Calculated properties

bare, unpassivated NiSi(010) (space group No. 62, Pnma setting, b shortest), surface Ni atom (bonded to 4 Si, and to C and Ni of the adsorbate; 0.3 Å above the adsorbate-free surface's top heavy atom) beside reacted Ni(CO)4 (split into C3NiO3 (on Ni and Si) and CO (on Ni)), at a coverage of 0.89/nm² / RPBE ΔSCF on r2SCAN+rVV10 geometries (remark: its lab check passed, but had no case like this; the thin slab distorts; the surface is metastable, as it has a lower form; its calibration, in a metal, may not carry over; other products may be lower) / Ni 2p3/2 core-level binding energy relative to E_F (calibrated against one experimental peak) 853.49 eV